1. Ge2MgY2 in P4/mbm, cell and coordinates from the r²SCAN meta-GGA: HSE06 + Boltzmann transport with a constant mean free path (remark: the same calculation in r2SCAN missed its lab check) ordinary RH (B ∥ a, B → 0, 295 K) -3.24 ×10⁻¹⁰ m³/C, ordinary weak-field Hall coefficient at 295 K with the field along the c axis (negative for electron-like carriers) 18.5 ×10⁻¹⁰ m³/C, ordinary Hall coefficient R0 in the weak-field limit at 295 K, averaged over directions (negative for electron-like carriers) 4.01 ×10⁻¹⁰ m³/C
2. initially bare monoclinic HfO2(-111), then modified (O replaced by 2 F: 0.8 per nm²), recoil ejection of HfF from the surface, kick along the outward normal to the group HfF as a whole with ligands that it shared with its neighbours, which has 5 Hf-O, 1 Hf-F and 1 F-Hf bonds to the surface and whose Hf lies 1.23 Å below the highest atom, 1.31 nm² cell at 0 K, one trajectory after a recoil of 19.28 eV: r2SCAN molecular dynamics (remark: may be off, as the trajectory didn't conserve energy well) Δz of HfF at 146.69 fs 3.51 angstrom, Δz of HfF at 186.24 fs 4.03 angstrom, Δz of HfF at 226.66 fs 4.51 angstrom, Δz of HfF at 275.3 fs 5.01 angstrom, Δz of HfF at 327.47 fs 5.50 angstrom